## CHC(CF3)O* on Ru(0001)
rev-vdW-DF2 results
nearest surface Ru distance from adsorbate C: 2.05 Å
nearest surface Ru distance from adsorbate O: 2.04 Å
adsorbate C–H bond length: 1.12 Å
longest C–C bond in the adsorbed species: 1.53 Å
adsorbate C–O bond length: 1.33 Å
longest C-F bond length in the adsorbate: 1.36 Å